Computed values

Compound & Space group & System & Theory & Remark & Result \\
\hline
ScHfIrCu & F$\bar{4}$3m & - & BEEF-vdW & - & electronic density of states near the Fermi level (within about 0.4 eV) 0.684 states/eV per atom \\
Sc$_8$PdCu$_2$ & C2/m & neutral copper antisite on the scandium site (site 1 of 4), 33-atom simulation cell & r²SCAN & - & electronic density of states near the Fermi level (within about 0.4 eV) 0.828 states/eV per atom \\
Sr$_2$IrZn & R3m & - & MACE-MPA-0 (machine-learned potential) & - & c$_{44}$ 6.29 GPa; Poisson's ratio ν$_H$ in the Hill approximation 0.290 \\
Ti$_3$Pt$_2$NiSi$_3$ & Imm2 & - & SevenNet-l3i5+D3(BJ) (machine-learned potential) & - & atomic volume 15.6 Å^3/atom \\
Mg$_{12}$CSe$_{11}$ & P1 & dopants on nearby sites & r²SCAN & - & M$_{tot}$ per cell 4 μ_B; highest spin magnetic moment among all atomic sites 1.258 μ_B \\
MnCo(1 0 0) surface & Pmma & d$_{slab}$ = 9.7 Å & HSE06 & - & electronic density of states near the Fermi level (within about 0.2 eV) 0.690 states/eV per atom \\
Sc4IrCu2Al & R-3m & - & r²SCAN & - & a 4.619 Å; c-axis lattice parameter 22.80 Å \\
Fe$_2$Ni(0 0 1) surface & Pnma & d$_{slab}$ = 11.3 Å & BEEF-vdW & - & magnetization M 2.02 μB/atom \\
BaPdGe & P213 & (001) surface, 13.5 Å film & r²SCAN & - & electronic density of states near the Fermi level (within about 0.2 eV) 0.486 states/eV per atom \\
ZrNbMo & Imma & - & r²SCAN+D3(BJ) & - & electronic density of states near the Fermi level (within about 0.4 eV) 1.020 states/eV per atom \\
chi-WCo$_3$ & - & - & PBEsol & - & spin polarization near the Fermi level -4.27 %; highest spin magnetic moment among all atomic sites 0.315 μ_B \\
Pd$_6$CuAs & C2/m & - & BEEF-vdW & - & electronic density of states near the Fermi level (within about 0.4 eV) 0.727 states/eV per atom \\
MgAl2Se4 & P-42m & P substituting for Se, 1 in 16 & PBEsol & doubtful & calculated widest band gap in the vicinity of the Fermi level 1.209 eV \\
Sr$_3$Ni$_4$Sb$_4$ & I$\bar{4}$2m & neutral vacancy on the nickel sublattice, 33-atom simulation cell & PBEsol+DMFT & - & largest local d moment surviving at long times in the paramagnet 0.129 μ_B; largest unscreened (instantaneous) d-shell local moment 0.978 μ_B \\
MoAl$_5$ & R$\bar{3}$c & substitutional tungsten impurity at the molybdenum site, on 1 of 8 sublattice sites & MS-B86bl & - & electronic density of states near the Fermi level (within about 0.4 eV) 0.254 states/eV per atom \\
CaPtSi & P2$_1$/c & - & PET-MAD-S 1.6 (machine-learned potential) & - & atomic volume 20.2 Å^3/atom \\
CsCl-type CsAu & Pm$\bar{3}$m & substitutional mercury impurity at the gold site, on 1 of 16 sublattice sites & PBEsol & doubtful & substitutional energy 0.09 eV \\
La$_3$Pt$_2$Cu$_2$Ge$_4$ & Immm & - & r²SCAN & - & a 4.279 Å; lattice constant b 4.358 Å; c-axis lattice parameter 24.59 Å \\
AgAuAl$_2$O$_4$ & P$\bar{6}$m2 & - & r²SCAN & - & E$_{form}$ -2.18 eV atom⁻¹ \\
Nb$_2$Mo$_3$Si$_{10}$ & Fmmm & - & PET-OMat-S (machine-learned potential) & - & E$_{form}$ -0.46 eV atom⁻¹ \\
FrAuCl$_3$ & I4/mmm & substitutional nickel impurity at the gold site (4-fold site), on 1 of 8 sublattice sites & PBEsol+SOC & doubtful: the moment doesn't fit the electron count, so bands are partly filled on this k-mesh & M$_{tot}$ per cell 0.840 μ_B; highest spin magnetic moment among all atomic sites 0.630 μ_B; magnitude of the largest atomic orbital magnetic moment 0.032 μ_B \\
BaMgAg2In2 & P-3m1 & Pb substituting for In, 25% Pb & HSE06 & - & electronic density of states near the Fermi level (within about 0.4 eV) 0.402 states/eV per atom \\
ordered W$_{0.75}$Mo$_{0.25}$(1 0 0) surface & I4/mmm & d$_{slab}$ = 8.9 Å & HSE06 & - & electronic density of states near the Fermi level (within about 0.2 eV) 0.583 states/eV per atom \\
TiIrAu & - & (100) film, about 13 Å thick (on the ordered crystal's own axes), with Cu for the outermost Au & LDA & - & vacuum work function 4.55 eV \\